freestanding ZnO thin film with (10-10) orientation and 6 cation layers derived from the wurtzite structure (P63mc), (2×1) surface cell of 34 Å², 2 HF adsorbed per side
functional: LDA on r2SCAN+rVV10 geometries
remark: not checked against measurements
surface energy per unit area (mean of both faces, relative to the crystal and free HF at 0 K): -0.48 J m-2
ΔE vs. bulk WZ (P63mc) + free HF at 0 K: -84.0 meV per cation
ΔE_ads per HF vs. the bare slab (exothermic if negative): -1.693 eV

an isolated pair of neutral Ar and Ba atoms, lowest electronic state found, relative to the separate atoms
functional: scalar-relativistic LDA
remark: not checked against measurements
pair interaction energy at an interatomic distance of 0.25 Å: 10241.4 eV
pair interaction energy at an interatomic distance of 0.3 Å: 6681.8 eV
pair interaction energy at an interatomic distance of 0.35 Å: 4502.1 eV
pair interaction energy at an interatomic distance of 0.4 Å: 3164.1 eV
pair interaction energy at an interatomic distance of 0.45 Å: 2303.8 eV
pair interaction energy at an interatomic distance of 0.5 Å: 1723.1 eV

reaction Si(CH3)(N(C(CH3)(NCH(CH3)2))(CH(CH3)2))* → iPr-amd* + SiCH3* on Co(0001), iPr-amd: N,N'-diisopropylacetamidinate
functional: RPBE//rev-vdW-DF2
energy barrier for the surface reaction from the adsorbed initial state: 0.43 eV

cyclic C(CH2CH3)CH2CH2CH2CH adsorbed on the Rh(111) surface
functional: rev-vdW-DF2
remark: this method missed its lab check on binding energies
harmonic Gibbs free energy of adsorption at 10 Pa and 200 °C: -0.12 eV
harmonic Gibbs free energy of adsorption at 10 Pa and 300 °C: 0.16 eV
harmonic Gibbs free energy of adsorption at 10 Pa and 400 °C: 0.44 eV

P21/c monoclinic phase of ZrO2 with Mn dopants at 9.38% of cation sites and charge-neutralizing O vacancies at 4.69% of sites, zero external stress, random alloy modelled by one Zr29Mn3O61 SQS
functional: PBEsol
εr^S (static, mean): 20.0
lowest principal static dielectric constant at constant strain: 17.3
middle principal static relative permittivity at fixed strain: 20.7
largest principal static dielectric constant at fixed strain: 21.8

substitutional As at a site 2.5 Å below the Cu(110) surface
functional: rev-vdW-DF2
remark: this method missed its lab check on pure metals
formation energy of substitutional As at the Cu site relative to AsH3(g) − 3/2 H2(g) and Cu(s): -0.46 eV
energy of the impurity at this site relative to the same kind of site 3.7 Å deep (negative means more stable here): 0.04 eV

GaAs (F-43m) with O on 1.56% of the As sites (3.4×10²⁰ cm⁻³), periodic array of neutral dopants, at the undoped r2SCAN lattice, site symmetry -43m
functional: r²SCAN
remark: not checked against measurements
⟨dNN⟩ around O: 2.166 Å
magnitude of the O off-centring from the lattice site: 0.00 Å
mean NN distance dNN of the replaced atom (undoped host): 2.454 Å

ZrO2:(Ga,Nb) in the polar Pca2₁ phase, on 6.25% and 6.25% of cation sites respectively, unstressed, one Zr28Ga2Nb2O64 SQS, +P to −P along the lowest unconstrained path located, 32 f.u. switched
functional: HSE06 on r2SCAN+rVV10 geometries
theoretical Eg (at the transition state): 4.84 eV

gas-phase fragmentation of the FeBr2(CO)2⁻ anion to FeBr2(CO)⁻ and neutral CO
functional: ωB97M-V//ωB97X-D3(BJ)
remark: not checked against measurements
ΔE_diss(0 K): 0.61 eV

monoclinic ZrO2 in P21/c, Te on O's site, on the O site with 4 Zr neighbours at a mean 2.21 Å, net spin 0 μB at charge +4 and 1 μB at charge +3
functional: HSE06 + one-dimensional multiphonon theory
remark: it has rearranged away from the named sites; one charge is never the lowest (negative U); an unsure charge correction; from an extrapolated curve; other routes probably dominate; such values missed their lab check badly, and real capture can be far faster
direct non-radiative multiphonon capture cross-section for electrons at 300 K, defect initially in charge state +4: 1.3e-15 cm²
direct non-radiative multiphonon capture cross-section for electrons at 150 K, defect initially in charge state +4: 9.7e-16 cm²
direct non-radiative multiphonon capture cross-section for electrons at 450 K, defect initially in charge state +4: 2.3e-15 cm²
electron capture coefficient Cn at 300 K by direct multiphonon capture, initial charge state +4: 8.9e-09 cm³/s
activation energy of the electron capture cross-section near 300 K, charge state +4: 0.03 eV

gaseous V(OH)4⁻, triplet, anion of: tetrahydroxovanadium
functional: r2SCAN-D4//ωB97X-D3(BJ)
remark: the singlet is spin-contaminated, so the true gap is probably about twice this
E(singlet) − E(triplet): 0.60 eV

clean ruthenium (0001) surface, reaction Hf(MeCp)2Me(OMe) → Hf(MeCp)2(OMe)* + Me* (Hf(MeCp)2Me(OMe) = methoxo(methyl)bis(methylcyclopentadienyl)hafnium) at a full inhibitor layer of (dimethylamino)trimethylsilane (bound by SiMe3(NMe2) → SiC5H14N* + ½ H2; 1.9 per nm²), cell footprint 1.57 nm², gas pressure set to 10 Pa
functional: transition-state theory on r2SCAN+rVV10
remark: not checked against measurements; a product has no bond to the surface, and might desorb; from a constrained structure, not a true saddle; the inhibitors move aside, over an unknown barrier; the product can fall back, so it assumes a further step that takes 1 s; the top may be a constrained point on the way into the layer; with estimated vibrations
log10 of the site-normalised net rate (s⁻¹) at 150 °C, parallel reactions not considered: -17.8
log10 of the site-normalised net rate (s⁻¹) at 250 °C, parallel reactions not considered: -17.8
log10 of the site-normalised net rate (s⁻¹) at 350 °C, parallel reactions not considered: -17.8

F* on clean Cu2O(111), adsorbate surface density 0.81 × 10¹⁸ m⁻²
functional: r2SCAN+rVV10
remark: the gap nearly closes, so it's sensitive to the cell and method; distant slab atoms move, so it may depend on the cell's size; the surface is metastable, as it has a lower form
net charge of the adsorbed species by Bader partitioning: -0.71 e
change in vacuum level on adsorption: 0.40 eV
modulus of the adsorbate's Hirshfeld-projected spin magnetic moment: 0.03 μB

amorphous 1:1:4 indium-gallium-zinc oxide, Zn atom (bonded to 4 O; to 5 O without the defect; 3.51 Å from the defect) at an O vacancy (charge +2; the missing O was bonded to 1 In, 1 Ga and 1 Zn; nearest metals In at 2.3 Å, Zn at 2.5 Å, Ga at 2.7 Å, In at 3.4 Å and In at 3.5 Å)
functional: r²SCAN
remark: not checked against measurements; a learned potential made the glass; without the cell's charged background, about 0.2 eV higher per unit of positive charge; with the core hole its sign may differ
initial-state Zn 1s binding energy relative to the average for zinc in the defect-free film: 0.08 eV
initial-state ΔBE(Zn 1s) vs. the same atom without the defect: 0.25 eV

w-AlN(0001) capacitor with SrO-terminated SrMoO3(001) electrodes under short-circuit boundary conditions, 8 cation planes thick, cubic perovskite SrMoO3 strained to fit the film, single domain
functional: PBEsol with a finer k-mesh on r2SCAN+rVV10 geometries
remark: the same calculation in HSE06 missed its lab check; an electrode reconstructed; an interface reacted; sensitive to spin
electron barrier height for polarization directed away from the interface: 3.47 eV
electron Schottky barrier height with polarization pointing toward the interface: 0.29 eV
p-type SBH (polarization away from the interface): 0.62 eV
hole barrier Φh at the interface with positive bound polarization charge: 3.80 eV

gaseous IrF
functional: ωB97M-V//PBE0-D3(BJ)
remark: spin-orbit coupling is treated only roughly
broken-symmetry singlet–triplet energy difference, E(BS singlet) − E(triplet): 32.3 kJ mol⁻¹

zinc-blende Ge0.5Si0.5, ordered structure model
functional: r²SCAN
maximum phonon frequency: 12.5 THz
orientation-averaged slow shear wave velocity: 3.68 km s⁻¹
angle-averaged fast transverse acoustic (FTA) wave speed: 4.11 km s⁻¹
directionally averaged longitudinal sound velocity: 6.61 km s⁻¹

(10-14) NiCl2, reaction Ni* + 2 Cl* + CNCH3(g) → Ni vacancy + NiCl2(CNCH3)(g) at a top Ni atom (originally bonded to 5 Cl), 1.44 nm² surface cell
functional: r2SCAN+rVV10
remark: not checked against measurements; another spin state is close in energy
overall reaction energy per removed atom: 2.02 eV

interstitial H near the interface of amorphous ZrO2 on amorphous Al2O3, 0.6 Å into the amorphous Al2O3 from interface 1, bonded to 1 O at charge +1, bonded to 1 Al + 1 Zr at charge -1
functional: HSE06
remark: one site in one model; the H stays a proton, with its electrons on the stack's own atoms; this method missed its lab check
effective correlation energy U_eff at charge state 0: -1.69 eV

WAlB in Cmcm
functional: HSE06
remark: not checked against measurements
G/A (ballistic) across (111): 0.359 ×10¹⁵ S/m²
average Sharvin conductance per unit area over all plane orientations: 0.309 ×10¹⁵ S/m²

single gas-phase pair of neutral Zr and Bi atoms, energetically most favorable electronic state identified
functional: scalar-relativistic r2SCAN
energy of the highest occupied orbital at an internuclear distance of 1.4 Å: -4.16 eV
energy of the highest occupied orbital at an internuclear distance of 1.5 Å: -3.88 eV
energy of the highest occupied orbital at an internuclear distance of 1.6 Å: -3.42 eV
energy of the highest occupied orbital at an internuclear distance of 1.8 Å: -4.06 eV
energy of the highest occupied orbital at an internuclear distance of 2 Å: -3.82 eV
energy of the highest occupied orbital at an internuclear distance of 2.2 Å: -4.46 eV

organosilicate glass (SiCOH) with CH2 as a quarter of its bridges (modelled as Si32C16O48H32), one Xe atom, at one cell's bottleneck, in a ring of 8 Si, 2 C and 6 O atoms, centred 1.61 Å from the nearest atom of the undisturbed glass, closest contact Xe to O 2.93 Å
functional: PBE0-D3(BJ) on r2SCAN+rVV10 geometries
remark: not checked against measurements; the glass is a bond-switching model
permeation barrier (highest point on the lowest-barrier path through the glass, relative to the free gas): 1.37 eV
energy barrier for diffusion along the easiest path through the glass (highest point minus lowest-energy site): 1.62 eV

Si3H8* + Br* → SiH3SiH2SiH2* + HBr* on Si-terminated C54-TiSi2(111)
functional: harmonic transition-state theory on optB88-vdW//rev-vdW-DF2
remark: the same calculation in rev-vdW-DF2 missed its lab check on barriers
log10(kf/s⁻¹) at 200 °C, per site at unit coverages: 1.4
log10(kf/s⁻¹) at 300 °C, per site at unit coverages: 3.5
log10(kf/s⁻¹) at 400 °C, per site at unit coverages: 4.9
log10 of the site-normalized backward rate constant in s⁻¹ at unit coverages, 300 °C: 10.1

an isolated pair of neutral P and Rh atoms, lowest electronic state found, relative to the separate atoms
functional: scalar-relativistic LDA
remark: not checked against measurements
pair interaction energy at an interatomic distance of 0.2 Å: 11974.2 eV
pair interaction energy at an interatomic distance of 0.25 Å: 7336.6 eV
pair interaction energy at an interatomic distance of 0.3 Å: 4834.2 eV
pair interaction energy at an interatomic distance of 0.35 Å: 3364.6 eV
pair interaction energy at an interatomic distance of 0.4 Å: 2374.4 eV
pair interaction energy at an interatomic distance of 0.45 Å: 1693.8 eV

complex formation step NH3 + [Bi(NH3)(H2O)7]³⁺ ⇌ [Bi(NH3)2(H2O)6]³⁺ + H2O in aqueous medium
functional: ωB97M-V/C-PCM//B3LYP-D4 with no outer waters
remark: the same calculation in ωB97M-V/SMD missed its lab check
log10 K_assoc at T = 25 °C: 7.1

[Zn(H2O)6]^2+ + C6H5N3 <=> [Zn(C6H5N3)(H2O)5]^2+ + H2O (aqueous), ligand, in any protonation state: benzotriazole
functional: ωB97M-V/SMD//B3LYP-D4 with no outer waters
remark: this method missed its lab check; the method's mean absolute error on like measurements is 8.1 log units
log10 K_assoc at T = 25 °C: -0.4
standard reaction Gibbs energy at 25 °C: 2.2 kJ mol⁻¹

surface step AlI3* + ScI3* → AlI4* + ScI2* on the Al/Sc-terminated (111) face of Al3Sc
functional: harmonic transition-state theory on r2SCAN+rVV10//rev-vdW-DF2
remark: the same calculation in rev-vdW-DF2 missed its lab check on barriers; the barrier may be too low, as DFT didn't follow the whole path; only an estimate, as no saddle converged
log10(kf/s⁻¹) at 200 °C, per site at unit coverages: -5.4
log10(kf/s⁻¹) at 300 °C, per site at unit coverages: -2.1
log10(kf/s⁻¹) at 400 °C, per site at unit coverages: 0.1

a-InGaZnO4 at a low density of 5.24 g/cm³, Zn atom (bonded to 4 O; 3.52 Å from the defect) at interstitial H (charge -1; as H on metal; nearest metals In at 1.8 Å, In at 2.9 Å, Zn at 3.3 Å, In at 3.4 Å and Zn at 3.5 Å)
functional: r²SCAN
remark: not checked against measurements; a learned potential made the glass; usually not the lowest form at this charge; without the cell's charged background, about 0.2 eV higher per unit of positive charge; with the core hole its sign may differ
initial-state Zn 1s binding energy relative to the average for zinc in the defect-free film: -0.15 eV
initial-state ΔBE(Zn 1s) vs. the same atom without the defect: -0.07 eV

surface-bound SiH3Br on silicon-terminated Mo3Si(110)
functional: detailed balance with unit sticking on r2SCAN+rVV10//rev-vdW-DF2
remark: the same calculation in rev-vdW-DF2 missed its lab check on binding energies; some starts fell apart, so it may be short-lived
log10 of the desorption rate constant in s⁻¹ at 200 °C: -1.3
log10 of the desorption rate constant in s⁻¹ at 300 °C: 1.8
log10 of the desorption rate constant in s⁻¹ at 400 °C: 4.0

native oxide of Co metal (wurtzite CoO(0001) model, 5.7 bridging OH groups per nm²), ethanol adsorbed, 1.40 nm² supercell
functional: r2SCAN+rVV10
remark: not checked against measurements; includes a rearrangement of the surface
energy of molecular adsorption, with negative values meaning bound: -1.16 eV

Re_Mo defect in a free-standing 2H-MoTe2 monolayer
functional: HSE06
remark: such sites, shapes and spins missed their lab check
nearest-neighbour Re–Te distance in charge state -1: 2.61 Å
Bader charge of Re for the defect in charge state -1: 0.14 e

amorphous 1:2:1 indium-gallium-zinc oxide, O atom (neighbours Ga at 1.92 Å (which has 5 O), Zn at 1.94 Å (5 O), In at 2.28 Å (5 O), In at 2.29 Å (5 O); 2.97 Å from the defect) at an O vacancy (charge +1; the missing O was bonded to 3 In; nearest metals In at 2.0 Å, In at 2.2 Å, In at 2.8 Å, Ga at 3.3 Å and Ga at 3.9 Å)
functional: LAK on r2SCAN geometries
remark: a learned potential made the glass; this form is never the stable one in HSE06
local s spin magnetization inside the PAW sphere: 0.009 electrons
spin-up minus spin-down p occupancy of the atom's PAW sphere: 0.076 electrons